Simulation summary

compound & system & theory & remark & result \\
\hline
otherwise clean In0.5Ga0.5As(110) & reaction H* + H* → H2(g) (recombinative desorption) at two bonded surface atoms (Ga-H and As-H), 1.46 nm² cell & r2SCAN+rVV10 & one random arrangement of the alloy & transition-state interatomic distance of the H–H bond made in the reaction 1.18 Å; TS bond length of the Ga–H bond that is cleaved 1.67 Å; TS bond length of the As–H bond that is cleaved 1.80 Å; lower bound on the magnitude of the imaginary frequency at the transition state 1077 cm-1 \\
β-Si3N4(0001) with 6.0 NH2 and 6.0 NH per nm² & reaction N-SiH(NH2)2* + NH3 → N-Si(NH2)3* + H2 (co-reactant's ligand exchange; following N-H* + SiH2Cl2 → N-SiH2Cl* + HCl and then N-SiH2Cl* + NH3 → N-SiH2(NH2)* + HCl and then N-SiH2(NH2)* + NH3 → N-SiH(NH2)2* + H2; the grafted Si is bonded to one NH of the surface), 1.50 nm² cell & r2SCAN+rVV10 & - & H···H distance at the TS (bond formation) 1.90 Å; saddle-point distance R(Si···N) of the bond formed in the reaction 1.86 Å; TS bond length of the scissile N-H bond 1.03 Å; TS bond length of the scissile Si-H bond 2.31 Å; transition-state ν$_{imag}$ (lower bound) 354 cm-1 \\